DFT results

Calculations on CoIn2 in P4/mmm with r2SCAN meta-GGA yield a DOS within ~0.4 eV of EF of 0.630 states/eV per atom.
With v2-sregTM, we obtain for TiFe4Zn in #216 (remark: doubtful) a DOS within ~0.4 eV of EF of 0.687 states/eV per atom, an electron spin polarization in an energy window around EF of -7.54 % and a maximum local spin moment of 1.681 Bohr magnetons.
With SOGGA, we obtain for Co4Ni4N in #139 (1 + 1 superlattice) a DOS within ~0.4 eV of EF of 1.331 states/eV per atom, an electron spin polarization in an energy window around EF of -58.54 % and a maximum local spin moment of 1.253 Bohr magnetons.
With r2SCAN+rVV10, we obtain for Ti2Ir2SiGe in #31 a DOS within ~0.4 eV of EF of 0.622 states/eV per atom.
With PBEsol+SOC, we obtain for MnFe2Si in Fm-3m a DOS within ~0.4 eV of EF of 0.823 states/eV per atom, a maximum local spin moment of 2.428 Bohr magnetons and a largest magnitude of the atomic orbital moment μL of 0.014 Bohr magnetons.
Calculations on Fe3CoAl2In2 in #99 (2 + 2 superlattice) with TM yield a DOS within ~0.4 eV of EF of 0.862 states/eV per atom, an electron spin polarization in an energy window around EF of -49.15 % and a maximum local spin moment of 2.412 Bohr magnetons.
With HSE06 hybrid DFT, we obtain for Pd2Pb2SeS in #7 (2 + 2 superlattice) a DOS within ~0.4 eV of EF of 0.197 states/eV per atom.
Calculations on NbVRe2B4 in #38 with DFT (PBEsol) yield a DOS within ~0.4 eV of EF of 0.427 states/eV per atom.
Calculations on ZnSnTe2 in P-3m1 (3 + 3 superlattice) with SG4 yield a DOS within ~0.4 eV of EF of 0.255 states/eV per atom.
Calculations on TaSbRh6 in #123 (2 + 2 superlattice) with DFT (PBEsol) yield a DOS within ~0.4 eV of EF of 0.668 states/eV per atom.
Calculations on WCr2 in #227 with optPBE-vdW yield a DOS within ~0.4 eV of EF of 1.340 states/eV per atom.
Calculations on Cu6InSn in #123 (1 + 1 superlattice) with DFT-LDA yield a DOS within ~0.4 eV of EF of 0.283 states/eV per atom.
Calculations on LaAgIn3 in #107 with r2SCAN meta-GGA yield a DOS within ~0.4 eV of EF of 0.312 states/eV per atom.
With HSE06 hybrid DFT, we obtain for MoAs in #187 a DOS within ~0.4 eV of EF of 0.344 states/eV per atom.
With TM, we obtain for AgCu3Au3In in #187 (1 + 1 superlattice) (remark: doubtful: the k-mesh, or the interpolation on it, may be too coarse) a DOS within ~0.4 eV of EF of 0.267 states/eV per atom.
With r2SCAN meta-GGA, we obtain for CrFeIr2 in #25 a DOS within ~0.4 eV of EF of 0.915 states/eV per atom.